Compound & Symmetry & System & Theory & Shortest Si-N distance (among the unstrained crystal's neighbours, at the highest stress) [Å] & Longest Si-N distance (among the unstrained crystal's neighbours, at the highest stress) [Å] \\
\hline
hexagonal Si$_{3}$N$_{4}$ & P6$_{3}$/m & β-Si$_{3}$N$_{4}$ prototype, stretched along [10$\bar{1}$0] with all other strains free to relax & r2SCAN meta-GGA & 1.73 & 2.10 \\